crystal; symmetry; system; functional; remark; me* [m₀]
InGa3Se4; R3m; -; r2SCAN+D3(BJ); -; 0.13
monoclinic pearl ash; #11; -; r²SCAN; -; 0.63
orthorhombic NbTaLi2O6; #44; -; AM05; -; 0.55
monoclinic C10H10Br2N2Pd; #12; -3% biaxial strain in the (100) plane, other dimensions held; r2SCAN+rVV10; doubtful; 1.74
triclinic C10H6Cl2N2S2; #2; at 1 GPa; HSE06+D3(BJ); -; 0.82
rhombohedral MnCdNa2Cl6; #146; -; r²SCAN; -; 0.47
C4H4I2; P-1; -; DFT-LDA; -; 1.83
orthorhombic SnCaO2; #59; -; r2SCAN+rVV10; -; 0.41
monoclinic C12H8AgN5O3; #5; -; DFT-LDA; -; 2.70
C2H6Br5SeTa; Cmc21; -; r2SCAN+rVV10; doubtful; 3.59
hexagonal CdCaPH; #186; -; r²SCAN; -; 0.46
triclinic C6H6AlIO2; #2; at 0.5 GPa; rev-vdW-DF2; doubtful; 4.47
triclinic C18H4F4N4S4; #2; at 3 GPa; HSE06+D3; -; 1.57
PbMg5Se4Te2; P3m1; -; SG4; -; 0.84
Ag2MgZrSeS3; Pm; -; HSEsol; -; 0.57
monoclinic HgMg2S2Te; #8; -; TASK; -; 0.33
monoclinic K2RbCsCl4; #10; -; r²SCAN; -; 0.44
monoclinic C6H12N2S4Sn; #15; -; DFT-LDA; doubtful: it relaxed to a cell whose proportions differ from the given one's by over 8%; 1.65
CaAgAsS4; C2; -; r²SCAN; -; 1.31
triclinic C2BrNO; #2; on the lattice of C2ClNO; vdW-DF-C09; -; 2.02
ZnMn2TiO6; R3; +1.5% biaxial strain in the (0001) plane, other dimensions held; r²SCAN; doubtful; 2.34
triclinic C28H26Si2; #2; -; rVV10; doubtful: the cell isn't fully relaxed; 3.23
tetragonal PbRb2Br2I2; #139; -; WC; -; 0.23
SrO2; I4/mmm; -; DFT-LDA; -; 0.56